Crystal & Symmetry & Case & Method & Remark & Result \\
\hline
monoclinic ZrO$_{2}$ & P2$_{1}$/c & Sr-on-Zr substitution, charge -1, spin 1/2, about C1 symmetry, nucleus: Zr with 7 O at 2.03 to 2.32 Å, 3.92 Å from the atom with the most spin & HSE06 & this charge is never the stable one & N↑ − N↓ in the atom's Voronoi cell 0.006 electrons; net s-electron spin within the atom's projector augmented-wave sphere 0.002 electrons; atomic p spin population ρ$_{p}$ (PAW sphere) 0.002 electrons; N$_{d}$↑ − N$_{d}$↓ in the atom's PAW sphere 0.002 electrons \\
monoclinic HfO$_{2}$ & - & W–H complex ($\mathrm{W_{Hf}}$–$\mathrm{H_{i}}$), charge 0, spin 1/2, about C1 symmetry, nucleus: Hf with 7 O at 2.06 to 2.25 Å, 3.5 Å from the atom with the most spin & HSE06 & - & N↑ − N↓ in the atom's Voronoi cell 0.002 electrons; N$_{d}$↑ − N$_{d}$↓ in the atom's PAW sphere 0.002 electrons \\